{"compound": "ordered Sn0.5Si0.5O2", "space_group": "C2/m, #12", "system": "+1% biaxial strain parallel to (100)", "method": "MACE-MPA-0 (machine-learned potential)", "energy difference ΔE with respect to the unstrained lattice [meV/atom]": 0.729, "mean in-plane normal stress in the tension-positive convention [GPa]": 0.559}
{"compound": "WMoS2Se2", "space_group": "P-6m2, #187", "system": "+0.5% biaxial strain parallel to (0001)", "method": "GFN1-xTB (tight binding)", "energy difference ΔE with respect to the unstrained lattice [meV/atom]": 0.540, "mean in-plane normal stress in the tension-positive convention [GPa]": 0.981}
{"compound": "WTiNb2O8", "space_group": "Pm, #6", "system": "uniaxially strained by +1% along [001], zero transverse strain", "method": "PET-OMat-S (machine-learned potential)", "energy difference ΔE with respect to the unstrained lattice [meV/atom]": 1.053, "uniaxial stress (tension positive) [GPa]": 2.824}
{"compound": "HgS", "space_group": "P63mc, #186", "system": "-2% [11-20] uniaxial strain", "method": "Stillinger-Weber (force field)", "energy difference ΔE with respect to the unstrained lattice [meV/atom]": 2.164, "uniaxial stress (tension positive) [GPa]": -1.369}
{"compound": "ordered AlP0.5Sb0.5", "space_group": "R3m, #160", "system": "biaxially strained by +1% in the (0001) plane, cell otherwise fixed", "method": "LDA", "energy difference ΔE with respect to the unstrained lattice [meV/atom]": 2.472, "mean in-plane normal stress in the tension-positive convention [GPa]": 1.605}
{"compound": "Hf4Sn2SiGeO16", "space_group": "P-4m2, #115", "system": "+0.8% [110] uniaxial strain", "method": "SevenNet-l3i5 (machine-learned potential)", "energy difference ΔE with respect to the unstrained lattice [meV/atom]": 0.295, "uniaxial stress (tension positive) [GPa]": 0.959}
{"compound": "In6Al2N7As", "space_group": "Cm, #8", "system": "+1.12% shear deformation between [001] and [010]", "method": "PET-OMAD-S (machine-learned potential)", "energy difference ΔE with respect to the unstrained lattice [meV/atom]": 0.262, "tangential stress [GPa]": 0.470}
{"compound": "ScGaAl2N4", "space_group": "Pm", "system": "+2.25% uniaxial strain along [010], other dimensions held", "method": "PBEsol", "energy difference ΔE with respect to the unstrained lattice [meV/atom]": 5.404, "uniaxial stress (tension positive) [GPa]": 6.722}
{"compound": "ceria (CeO2)", "space_group": "Fm-3m", "system": "+1% biaxial strain in the (111) plane", "method": "PBEsol", "energy difference ΔE with respect to the unstrained lattice [meV/atom]": 1.765, "mean in-plane normal stress in the tension-positive convention [GPa]": 2.406}
{"compound": "CuNi3Zn4", "space_group": "I4/mmm, #139", "system": "+0.8% biaxial strain parallel to (001)", "method": "PET-OMat-S (machine-learned potential)", "energy difference ΔE with respect to the unstrained lattice [meV/atom]": 0.488, "mean in-plane normal stress in the tension-positive convention [GPa]": 0.827}
{"compound": "8H-SiC", "system": "+1% biaxial strain parallel to (0001)", "method": "GFN1-xTB (tight binding)", "energy difference ΔE with respect to the unstrained lattice [meV/atom]": 3.404, "mean in-plane normal stress in the tension-positive convention [GPa]": 4.762}
{"compound": "BaTiO3", "space_group": "Amm2", "system": "-3% biaxial strain in the (010) plane", "method": "rigid-ion Morse (force field)", "remark": "doubtful", "energy difference ΔE with respect to the unstrained lattice [meV/atom]": 26.54, "mean in-plane normal stress in the tension-positive convention [GPa]": -11.57}
{"compound": "θ-TaN", "space_group": "P-6m2", "system": "-4.5% biaxial strain in the (0001) plane, other dimensions held", "method": "PET-MAD-S 1.6 (machine-learned potential)", "energy difference ΔE with respect to the unstrained lattice [meV/atom]": 106.9, "mean in-plane normal stress in the tension-positive convention [GPa]": -40.01}
{"compound": "ordered W0.5Mo0.5S2", "space_group": "R3m, #160", "system": "+1% biaxial strain parallel to (0001)", "method": "PET-OMat-S+D3(BJ) (machine-learned potential)", "energy difference ΔE with respect to the unstrained lattice [meV/atom]": 2.943, "mean in-plane normal stress in the tension-positive convention [GPa]": 2.615}
{"compound": "Cs2HgO2", "space_group": "I4/mmm, #139", "system": "+1% biaxial strain parallel to (001)", "method": "PET-MAD-S 1.6 (machine-learned potential)", "energy difference ΔE with respect to the unstrained lattice [meV/atom]": 0.543, "mean in-plane normal stress in the tension-positive convention [GPa]": 0.302}
{"compound": "Ag5FCl4", "space_group": "I4/mmm", "system": "+1% biaxial strain in the (100) plane", "method": "PET-OMAD-S (machine-learned potential)", "energy difference ΔE with respect to the unstrained lattice [meV/atom]": 0.599, "mean in-plane normal stress in the tension-positive convention [GPa]": 0.480}
{"compound": "ordered Si0.5Ge0.5", "space_group": "Cm, #8", "system": "uniaxially strained by +3% along [100], zero transverse strain", "method": "PET-OMat-S (machine-learned potential)", "energy difference ΔE with respect to the unstrained lattice [meV/atom]": 8.754, "uniaxial stress (tension positive) [GPa]": 4.133}
{"compound": "Ba4HfO6", "space_group": "R-3c, #167", "system": "+0.5% [0001] uniaxial strain", "method": "SevenNet-l3i5 (machine-learned potential)", "energy difference ΔE with respect to the unstrained lattice [meV/atom]": 0.246, "uniaxial stress (tension positive) [GPa]": 0.829}
{"compound": "CaPb2Zr3O9", "space_group": "Amm2", "system": "+2% uniaxial strain along [010], other dimensions held", "method": "PBEsol", "energy difference ΔE with respect to the unstrained lattice [meV/atom]": 4.121, "uniaxial stress (tension positive) [GPa]": 4.663}
{"compound": "Cu2O", "space_group": "Pn-3m, #224", "system": "+1.5% shear deformation between [001] and [110]", "method": "rigid-ion Morse (force field)", "energy difference ΔE with respect to the unstrained lattice [meV/atom]": 0.180, "tangential stress [GPa]": 0.286}
{"compound": "CuPt-ordered In0.5Ga0.5P", "space_group": "R3m, #160", "system": "biaxially strained by +2% in the (0001) plane, cell otherwise fixed", "method": "LDA", "energy difference ΔE with respect to the unstrained lattice [meV/atom]": 10.17, "mean in-plane normal stress in the tension-positive convention [GPa]": 3.442}
{"compound": "AuAlTe2", "space_group": "P3m1, #156", "system": "biaxially strained by -3.6% in the (0001) plane, cell otherwise fixed", "method": "MACE-MPA-0 (machine-learned potential)", "energy difference ΔE with respect to the unstrained lattice [meV/atom]": 21.04, "mean in-plane normal stress in the tension-positive convention [GPa]": -3.363}
{"compound": "WMoO6", "space_group": "P4mm", "system": "-1.6% biaxial strain in the (001) plane", "method": "PBEsol", "energy difference ΔE with respect to the unstrained lattice [meV/atom]": 9.706, "mean in-plane normal stress in the tension-positive convention [GPa]": -6.639}
{"compound": "Li2TaNbO6", "space_group": "R-3", "system": "+2.4% biaxial strain in the (0001) plane", "method": "MACE-MPA-0 (machine-learned potential)", "energy difference ΔE with respect to the unstrained lattice [meV/atom]": 9.386, "mean in-plane normal stress in the tension-positive convention [GPa]": 5.465}
{"compound": "In2Ga2P3As", "space_group": "R3m, #160", "system": "+1% [0001] uniaxial strain", "method": "LDA", "energy difference ΔE with respect to the unstrained lattice [meV/atom]": 0.915, "uniaxial stress (tension positive) [GPa]": 1.281}
{"compound": "ordered GaTe0.25Se0.75", "space_group": "P2/m, #10", "system": "+4.5% biaxial strain parallel to (001)", "method": "r2SCAN+D3(BJ)", "energy difference ΔE with respect to the unstrained lattice [meV/atom]": 33.57, "mean in-plane normal stress in the tension-positive convention [GPa]": 4.328}
{"compound": "Ba2ZrTiO6", "space_group": "P4mm, #99", "system": "biaxially strained by -3.6% in the (001) plane, cell otherwise fixed", "method": "MACE-MPA-0+D3(BJ) (machine-learned potential)", "energy difference ΔE with respect to the unstrained lattice [meV/atom]": 49.53, "mean in-plane normal stress in the tension-positive convention [GPa]": -17.02}
{"compound": "ordered Sn0.25Ge0.75", "space_group": "P-3m1, #164", "system": "-1.6% biaxial strain parallel to (0001)", "method": "PBEsol", "energy difference ΔE with respect to the unstrained lattice [meV/atom]": 5.568, "mean in-plane normal stress in the tension-positive convention [GPa]": -2.224}
{"compound": "Ga3PSb2", "space_group": "Imm2, #44", "system": "-3.6% biaxial strain parallel to (010)", "method": "WC", "energy difference ΔE with respect to the unstrained lattice [meV/atom]": 28.47, "mean in-plane normal stress in the tension-positive convention [GPa]": -4.907}
{"compound": "wurtzite BAs", "space_group": "P63mc, #186", "system": "biaxially strained by +2.4% in the (0001) plane, cell otherwise fixed", "method": "GFN1-xTB (tight binding)", "energy difference ΔE with respect to the unstrained lattice [meV/atom]": 18.50, "mean in-plane normal stress in the tension-positive convention [GPa]": 8.925}
{"compound": "TaNi3Cu3Ga", "space_group": "Pmmm, #47", "system": "-2.4% [100] uniaxial strain", "method": "PET-OMat-S (machine-learned potential)", "energy difference ΔE with respect to the unstrained lattice [meV/atom]": 0.999, "uniaxial stress (tension positive) [GPa]": -1.007}
{"compound": "In6Ga2Te3Se5", "space_group": "Pm, #6", "system": "-1% biaxial strain parallel to (001)", "method": "MACE-MPA-0+D3(BJ) (machine-learned potential)", "energy difference ΔE with respect to the unstrained lattice [meV/atom]": 1.383, "mean in-plane normal stress in the tension-positive convention [GPa]": -0.745}